Computed values

When tellurium at the tungsten position (site 1 of 2) in rhombohedral Sr3WO6 (R-3, No. 148) (site fraction 1/4) is calculated with r²SCAN, the lattice parameter a is 9.857 angstrom, the unit-cell parameter c is 11.52 angstrom, the avg. dopant–NN distance (6 neighbors) is 1.941 angstrom and the atomic volume change ΔΩ/Ω_0 is 0.207 %.

We ran r²SCAN on barium at the lanthanum position in tetragonal La2Rh4AgSb3 (P-4m2, No. 115) (site fraction 1/8) and found that its lattice parameter a is 4.416 angstrom, its unit-cell parameter c is 10.99 angstrom, its avg. dopant–NN distance (16 neighbors) is 3.478 angstrom and its atomic volume change ΔΩ/Ω_0 is 0.776 %.

When Cu substituting for Hg (site 2 of 3) in CdHgSeTe (P1) (1 in 9) is calculated with r²SCAN, the lattice parameter a is 4.475 angstrom, the length of lattice vector b is 8.955 angstrom, the unit-cell parameter c is 9.946 angstrom, the avg. dopant–NN distance (4 neighbors) is 2.476 angstrom and the atomic volume change ΔΩ/Ω_0 is -2.239 %.

When ruthenium at the antimony position (6-fold site) in rhombohedral Sb4Te3 (R-3m, No. 166) (site fraction 1/16) is calculated with r²SCAN, the lattice parameter a is 4.282 angstrom, the unit-cell parameter c is 42.74 angstrom, the avg. dopant–NN distance (6 neighbors) is 2.728 angstrom and the atomic volume change ΔΩ/Ω_0 is -3.091 %.

We ran GGA-PBEsol on cadmium at the silver position (site 2 of 2) in tetragonal CrAu12Ag3 (P4/mmm, No. 123) (site fraction 1/6) and found that its lattice parameter a is 4.102 angstrom, its unit-cell parameter c is 16.02 angstrom, its avg. dopant–NN distance (12 neighbors) is 2.898 angstrom and its atomic volume change ΔΩ/Ω_0 is 0.421 %.

We ran r²SCAN on iron at the tungsten position in hP12-WB2 (P6_3/mmc, No. 194) (site fraction 1/16) and found that its lattice parameter a is 3.007 angstrom, its unit-cell parameter c is 13.93 angstrom, its avg. dopant–NN distance (10 neighbors) is 2.331 angstrom and its atomic volume change ΔΩ/Ω_0 is -0.473 %.

When iodine at the tellurium position (site 1 of 3) in triclinic Mo4Se5Te3 (P1, No. 1) (site fraction 1/6) is calculated with r²SCAN+D3(BJ), the lattice parameter a is 3.394 angstrom, the length of lattice vector b is 5.878 angstrom, the unit-cell parameter c is 13.84 angstrom, the avg. dopant–NN distance (3 neighbors) is 2.791 angstrom and the atomic volume change ΔΩ/Ω_0 is 0.235 %.

When TiNbNi2Si4 (P4mm) is calculated with r²SCAN, the lattice parameter a is 3.560 angstrom and the unit-cell parameter c is 8.516 angstrom.

When rhombohedral AgInSeTe (R3m, No. 160) is calculated with r²SCAN, the lattice parameter a is 4.483 angstrom and the unit-cell parameter c is 21.60 angstrom.

We ran r²SCAN on silicon at the copper position (site 1 of 2) in orthorhombic Cu3SbS4 (Pmn2_1, No. 31) (site fraction 1/12) and found that its lattice parameter a is 7.693 angstrom, its length of lattice vector b is 6.488 angstrom, its unit-cell parameter c is 6.308 angstrom, its avg. dopant–NN distance (4 neighbors) is 2.146 angstrom and its atomic volume change ΔΩ/Ω_0 is 1.695 %.

When cobalt at the rhodium position in cubic IrRh3 (Pm-3m, No. 221) (site fraction 1/24) is calculated with r²SCAN, the lattice parameter a is 3.805 angstrom, the avg. dopant–NN distance (12 neighbors) is 2.676 angstrom and the atomic volume change ΔΩ/Ω_0 is -0.472 %.

When trigonal ScPd2In2 (P-3m1, No. 164) is calculated with r²SCAN, the lattice parameter a is 4.587 angstrom, the unit-cell parameter c is 5.486 angstrom, the mass density is 8.097 g/cc, the mean nearest-neighbour distance is 2.734 angstrom and the minimum nearest-neighbour distance is 2.725 angstrom.

When orthorhombic ScCuSnS3 (Cmc2_1, No. 36) is calculated with HSE, the lattice parameter a is 3.813 angstrom, the length of lattice vector b is 13.04 angstrom, the unit-cell parameter c is 9.890 angstrom, the mass density is 4.367 g/cc, the mean nearest-neighbour distance is 2.407 angstrom and the minimum nearest-neighbour distance is 2.286 angstrom.

We ran r²SCAN on zinc at the copper position in tetragonal RbCuO (I4/mmm, No. 139) (site fraction 1/12) and found that its lattice parameter a is 9.541 angstrom, its unit-cell parameter c is 5.829 angstrom, its avg. dopant–NN distance (2 neighbors) is 1.841 angstrom and its atomic volume change ΔΩ/Ω_0 is 1.482 %.

We ran GGA-PBEsol on Zn substituting for Ga in La5Ru2Ga (Fmmm) (1 in 4) and found that its lattice parameter a is 11.04 angstrom, its length of lattice vector b is 11.05 angstrom, its unit-cell parameter c is 13.73 angstrom, its avg. dopant–NN distance (10 neighbors) is 3.352 angstrom and its atomic volume change ΔΩ/Ω_0 is 0.101 %.

We ran GGA-PBEsol on As substituting for Sn (12-fold site) in Mn3Sn2Se2 (R-3m) (1 in 8) and found that its lattice parameter a is 5.405 angstrom, its unit-cell parameter c is 13.92 angstrom, its avg. dopant–NN distance (12 neighbors) is 2.932 angstrom and its atomic volume change ΔΩ/Ω_0 is -0.617 %.